Computed values

According to PBEsol, orthorhombic Co2Pt2Cu (#44) has an a-axis lattice constant of 2.649 Å, a lattice parameter b of 3.590 Å, a unit-cell edge length c of 13.31 Å, a density of 14.99 g/cc and an average nearest-neighbour interatomic distance of 2.478 Å. According to LDA, cubic PbSiO3 (lead metasilicate) (#221) has a conduction-band effective mass of 0.30 m₀. According to MS2, cubic ScIr2Al (#225) has a V/N of 14.8 Å³/atom. According to PET-MAD-S 1.6 (machine-learned potential), rhombohedral Mg2LaTaO6 (#148) (+2% uniaxial strain along [11-20]) has a V/N of 12.9 Å³/atom. According to PBEsol, tetragonal PtNi2CuAl4 (#99) has a density of states within about 0.2 eV of the Fermi energy of 0.327 states/eV per atom. According to optB88-vdW, monoclinic ordered HfSe0.75S0.25 (#5) has a theoretical energy gap of 0.00 eV. According to PBEsol, orthorhombic Ba3C (#67) has a density of states within about 0.2 eV of the Fermi energy of 1.245 states/eV per atom. At the HSE06 level, AuAg2Se2 (C2/m) (remark: doubtful: it includes the strain energy of another functional's geometry) shows an E_form of -0.03 eV per atom. At the rev-vdW-DF2 level, tetragonal Mg3Sn2ZnO6 (#99) (at 3 GPa) shows a conduction-band effective mass of 0.31 m₀. According to MEAM (force field), orthorhombic Ti2Ni3 (#63) (remark: doubtful: it relaxed to a cell whose proportions differ from the given one's by over 8%) has a bulk modulus of 136 GPa. According to GFN1-xTB (tight binding), Pb2Se3 (R-3c) (+1% biaxial strain in the (0001) plane) has a V/N of 27.7 Å³/atom. According to PBEsol, triclinic Sb4As2SeS2 (#1) (Cm order) has an energy per atom referenced to the C2/m atomic arrangement of -4.890 meV atom⁻¹. According to HSE06, monoclinic SiMnSe4 (#12) (-1% biaxial strain in the (100) plane) has a density of states within about 0.2 eV of the Fermi energy of 0.100 states/eV per atom, an electron spin polarization in an energy window around E_F of 76.83 % and a largest atomic spin magnetic moment of 3.681 μ_B. At the MACE-MPA-0 (machine-learned potential) level, orthorhombic MgSnHfO4 (#74) shows a lowest q = 0 optical phonon frequency ν_opt (minus sign if imaginary) of -158.1 cm^-1. According to OFR2, tetragonal LaCoAs (#109) has a density of states within about 0.2 eV of the Fermi energy of 1.011 states/eV per atom. According to PBEsol, hexagonal FeB2 (iron diboride) (#191) has a stiffness matrix element C12 of 236.0 GPa, a stiffness matrix element C13 of 225.1 GPa, a stiffness matrix element C33 of 342.6 GPa, a stiffness matrix element C44 of 142.8 GPa, a largest atomic spin magnetic moment of 0.608 μ_B and a ν_VRH of 0.300.